Simulation summary

According to r²SCAN+rVV10, a sheet of VOBr (space group Pmmn) (2 layers) has a highest spin moment of any atom of 1.516 μB.
According to LDA, a neutral vacant Al site (next to 2 As and 2 P) in GaAl$_{2}$PAs$_{2}$ (space group Cm) (calculated in a cell of 36 atoms) (remark: doubtful: the moment doesn't fit the electron count, so bands are partly filled on this k-mesh) has a total magnetization of the cell of 1.255 μB and a highest spin moment of any atom of 0.416 μB.
According to SevenNet-l3i5 (machine-learned potential), a neutral vacant O site (site 4 of 6) in MgZn$_{2}$O$_{3}$ (space group Cm) (36-atom supercell, elemental reference states) has an E$_{f}$ of 4.11 eV.
At the PBEsol level, the (010) facet of Sc$_{2}$In$_{3}$AlN$_{6}$ (space group C2/m) (4.8 Å thick film) (remark: doubtful) shows an E$_{vac}$ − E$_{F}$ of 3.76 eV.
According to revPBE, the (100) facet of AgCu$_{2}$Sn (space group Pmn2$_{1}$) (8.9 Å thick film) (remark: doubtful: it includes the strain energy of another functional's geometry) has a surface energy γ of 0.65 J m-2.
According to vdW-DF-C09, MnCo$_{2}$Ge (space group Fm$\bar{3}$m) (remark: doubtful: the average over energy may be far from the value at the Fermi level itself, and can even change the other way) has a spin polarization near E$_{F}$ of 52.18 %.
According to PBEsol, the (001) facet of HfO$_{2}$ (space group Pbca) (10.1 Å thick film) has an ionisation energy of 7.24 eV.
At the HSE06@PBE level, the (110) facet of orthorhombic tridymite (SiO$_{2}$) (space group C222$_{1}$) (13.1 Å thick film) shows an ionisation energy of 7.78 eV. When SiO2 (amorphous) is measured, the ionisation energy is 9.4 eV.
At the r2SCAN level, the (11$\bar{2}$0) facet of Al$_{2}$CS (space group R3m) (8.6 Å thick film) shows a CBM depth below vacuum of 3.86 eV.
At the LDA level, the (11$\bar{2}$0) facet of LiMoC$_{2}$ (space group R$\bar{3}$m) (6.1 Å thick film) shows a mean density of states in a window of roughly ±0.2 eV centred on E$_{F}$ of 0.251 states/eV per atom.
At the vdW-DF-cx level, the (001) facet of PtCo$_{2}$Si$_{6}$ (space group Immm) (11.5 Å thick film) shows a mean density of states in a window of roughly ±0.2 eV centred on E$_{F}$ of 0.458 states/eV per atom.
At the LDA level, a (110)-cut slab of AlCu (≈14 Å thick, Al → Ga substitution at the outermost Al sites) shows an E$_{vac}$ − E$_{F}$ of 4.78 eV.
According to PBEsol, N substituting for O (next to 1 Ti) in HfTiO4 (space group P21/m) (1 in 32) has a substitution energy E$_{sub}$ of 5.11 eV.
At the PBEsol level, the (100) surface of monoclinic AlGaO3 (space group C2/m) (5.9 Å film) shows a surface energy γ of 0.52 J m-2.
At the PBE level, Zn$_{8}$Se$_{2}$Te$_{3}$S$_{3}$ (space group Pm) shows a density of 4.970 g cm⁻³, an average nearest-neighbour interatomic distance of 2.454 Å, a cell length a of 7.079 Å, a unit cell dimension b of 4.099 Å, a cell parameter along the c axis of 13.57 Å and a lattice angle β of the conventional cell of 100.2 deg.
According to PBE, NaLi$_{2}$N$_{3}$C$_{3}$O$_{3}$ (space group Cm) has a G$_{VRH}$ of 6.77 GPa, an E$_{VRH}$ of 18.10 GPa, a highest zone-center phonon frequency of the computed cell of 2249 cm⁻¹, a mixing enthalpy with respect to R3m NaNCO and R3m LiNCO of 5.043 meV/atom, a Poisson's ratio (Hill) of 0.336 and a v$_{L}$ (polycrystal) of 3.912 km/s.